TiNbSe4 in P2/m was studied in r²SCAN+D3(BJ), where its mass per unit volume equals 5.790 g/cm^3, its average nearest-neighbour interatomic distance equals 2.560 Å, its a-axis lattice constant equals 6.082 Å, its cell length b equals 3.504 Å, its c lattice constant equals 6.145 Å and its conventional-cell β equals 90.02 deg. Within PET-OMat-S (machine-learned potential), GaAlB2N4 in Pm (+1.5% biaxial strain in the (010) plane) is found to have a strain energy of 7.249 meV per atom and an avg. in-plane stress (+ = tension) of 9.003 GPa.